Crystal  Symmetry  Case  Method  Remark  Result
Tl(0001) contact to single-layer GaTe  -  -  r²SCAN+rVV10  -  shift of the vacuum level caused by the 2D overlayer 0.347 eV
β-AgVO3  Cm  C on O's site, site 2a at 0.43 0 0.85, in equilibrium with the phases into which the crystal would decompose  r²SCAN with HSE06 band edges  -  charge-state +4 formation energy (E_F at the VB maximum) 1.18 eV; charge-state +3 formation energy (E_F at the VB maximum) 1.86 eV; charge-state +2 formation energy (E_F at the VB maximum) 3.02 eV
BaAlNbO5  C2/c  W atom occupying a Nb lattice site, in the growth regime where the defect forms most readily  r²SCAN with HSE06 band edges  -  energy of defect formation with the Fermi level at the gap centre -0.70 eV
SnS2  R-3m  mobile holes (h⁺)  HSE06 + SOC  -  absolute Seebeck coefficient S(T = 300 K) at doping level N = 1e+18 cm⁻³ 715 μV K⁻¹; absolute Seebeck coefficient S(T = 300 K) at doping level N = 1e+19 cm⁻³ 517 μV K⁻¹; absolute Seebeck coefficient S(T = 300 K) at doping level N = 1e+20 cm⁻³ 319 μV K⁻¹; absolute Seebeck coefficient S(T = 300 K) at doping level N = 1e+21 cm⁻³ 132 μV K⁻¹
double perovskite La2NiIrO6  -  Mössbauer signal from 193Ir nuclei  r2SCAN  -  QS(Ir) -4.26 mm/s; principal component of the electric field gradient at the iridium site -27.5 ×10²¹ V/m²; iridium electric field gradient (EFG) asymmetry parameter 0.21
orthorhombic LaTaO4  -  Ti atom occupying a Ta lattice site, in the growth regime where the defect forms most readily  r²SCAN with HSE06 band edges  further charges may be stable; The perfect crystal gains by a distortion that a defect or a carrier set off in another calculation, so it is probably unstable at 0 K, and these numbers are for the undistorted form  charge-state +2 formation energy (E_F at the VB maximum) -0.60 eV; charge-state +1 formation energy (E_F at the VB maximum) 0.20 eV
NiIrGe2  Pmc21  193Ir Mössbauer spectrum  r2SCAN  -  QS(Ir) 2.31 mm/s; principal component of the electric field gradient at the iridium site 13.5 ×10²¹ V/m²; iridium electric field gradient (EFG) asymmetry parameter 0.82
MnIn12  Im-3  -  r2SCAN  -  energy above hull (E_hull) 24 meV per atom